According to r2SCAN meta-GGA, a free-standing 1.07 nm thick (111) film of NiAl in Pm-3m (13 atomic layers, both faces Al-terminated, with 7.1 N atoms/nm² adsorbed in an ordered layer on the top face, 300 K, current along [10-1], by projection on atomic spheres) has a proportion of the total ballistic conductance G_bal in atomic plane 12 from the top (a plane of nickel) of 10.8 % and a proportion of the total ballistic conductance G_bal in atomic plane 13 from the top (a plane of aluminum) of 2.0 %.
At the RPBE on r2SCAN geometries level, glide on (10-10) with slip vector 1/3[-12-10] in Ru (ruthenium) in P6_3/mmc, #194 (ε_zz = +3% (z ∥ plane normal), enthalpy at the corresponding fixed σ_zz) (remark: not checked against measurements) shows an unstable SFE with out-of-plane relaxation only of 766 mJ/m².
At the HSE06-D3//r2SCAN+rVV10 level, SiH2 on Si(100)-(2×1) with each dimer atom capped by a single H (coverage 0.85 per nm², reacted: its Si on 2 Si, inserted into a surface bond, and in the surface 1 Si-Si bond opened) (remark: not checked against measurements; other products may be lower) shows an adsorption energy of the reacted state relative to the gas-phase molecule (negative if exothermic) of -3.29 eV.
According to DD-r2SCAN, the H(i)–V(Ga) pair in zincblende gallium phosphide (global-minimum configuration found for each charge state) (remark: not checked against measurements) has a V_rel (q = -2, E_F = VBM) of -6.4 Å³, a relaxation volume for q = -2, E_F at the CBM of -0.6 Å³, a gradient of formation energy against tensile biaxial strain, (001) plane, charge -2, p-type limit (E_F at VBM) of 41 meV/%, a strain derivative of the defect formation energy for uniaxial stress along [110] (tensile strain positive), charge state -2, E_F at the VBM, minimum over defect orientations of 11 meV/% and a max. dE_f/dε over orientations (uniaxial stress ∥ [110], tensile ε > 0, q = -2, E_F = E_VBM) of 29 meV/%.
At the RPBE level, Cl at the Σ11 (332)[1-10] STGB in bcc Mo (solute coverage of one atom per 0.93 nm²) (remark: the same calculation in r2SCAN missed its lab check) shows an impurity segregation energy from substitutional solution in bulk molybdenum, energetically most favourable site (negative if bound) of -1.46 eV.
At the HSE06 on r2SCAN geometries level, a Ga atom (bonded to 5 O; 3.93 Å from the defect) at an O vacancy (charge +2; the missing O was bonded to 4 In; nearest metals In at 2.4 Å, In at 2.6 Å, In at 2.6 Å, In at 2.7 Å and Ga at 3.8 Å) in amorphous multicomponent oxide with In, Ga and Zn cations in a mole ratio of 3:2:1 (remark: such values missed their lab check; a learned potential made the glass) shows a C_Q(⁷¹Ga) of -6.6 MHz.
According to RPBE, a-HfO2/a-InGaZn4O7 interface with a nearby oxygen vacancy (0.6 Å into the amorphous InGaZn4O7 from interface 1, total charge 0, reaction: the O vacancy + H2 → 2 H on its cations) (remark: one path at one site in one model; the H2 is bound to the site; the reactants have a lower arrangement; not checked against measurements) has a forward activation energy of 0.05 eV.
According to ωB97M-V//r2SCAN+rVV10, NO/Si0.5Ge0.5(100)-p(2×2), bare surface, buckled dimers (non-dissociative adsorption, θ = 0.82 nm⁻²) (remark: the same calculation in r2SCAN+rVV10 missed its lab check; one random arrangement of the alloy; at best metastable, as a reacted form is lower in r2SCAN+rVV10; a bond of the surface opens) has a binding energy to the surface (negative if bound) of -1.39 eV.
According to RPBE-D3(0) on r2SCAN+rVV10 geometries, a lone Cl atom on a substrate-free monolayer of hexagonal BN with one vacant B site (remark: barely checked against measurements) has an energy required to remove the atom from its most stable site to the free-atom state of 2.43 eV, an energy relative to ½ Cl2 (at its deepest site) of -1.13 eV and an energy relative to an adatom on the pristine sheet (at its deepest site) of -1.81 eV.
According to r2SCAN+rVV10, the reaction N-SiCl3* + N2H4 → N-SiCl2(NHNH2)* + HCl (co-reactant's ligand exchange; following N-H* + SiCl4 → N-SiCl3* + HCl; the grafted Si is bonded to one NH of the surface) on β-Si3N4(0001) with 6.0 NH2 and 6.0 NH per nm² (1.50 nm² cell) (remark: not checked against measurements) has a ΔE_ads before reaction (negative if bound) of -0.69 eV and an E(separated products, best site found) − E(separated reactants) of 0.15 eV.
According to r2SCAN+rVV10, the reaction S (adatom) + Si (top layer) → S (top layer) + Si (adatom) (an adatom's exchange into the top layer) on clean Si(001)-2×1, strained by +1.5% in its plane (2.44 nm² cell) (remark: not checked against measurements; a bare dimer is flat rather than buckled in some state; a higher saddle may lie on the way; a structure isn't fully relaxed; its electronic state is in doubt; on this stretched face a flat dimer may be lower; the path was followed in a higher electronic state) has an E_act of 1.88 eV and a reverse activation energy of 0.68 eV.
According to HSE06 hybrid DFT, a Si dangling bond (backed by three O) near the interface of SiO2 on Si(001) under 1.5% biaxial tension (distance from interface 2 into the amorphous SiO2: 3.6 Å) (remark: one site in one model; shallow levels aren't counted) has a charge state of lowest formation energy over the whole Si band gap of 0.00 e.